formula & symmetry & theory & mean interatomic distance between cadmium and its 2 nearest neighbouring atoms [Å] \\
\hline
CdSb2S4 & C2/m & r2SCAN+D3(BJ) & 2.637 \\
Cs$_4$CdHgBr$_2$ & Amm2, No. 38 & r²SCAN & 2.922 \\